DFT results

- one Ru atom adsorbed on two Ni monolayers grown pseudomorphically on Cu(100): transition-state theory on r²SCAN+rVV10 with PBEsol's prefactor (remark: not checked against measurements; the added element's arrangement is assumed; the prefactor is assumed, and may be tenfold off) rate per path of exchange with a surface atom (25 °C) 0.0054 s⁻¹, rate per path of exchange with a surface atom (100 °C) 5.0 s⁻¹, rate per path of exchange with a surface atom (250 °C) 12000 s⁻¹, rate per path of exchange with a surface atom (400 °C) 880000 s⁻¹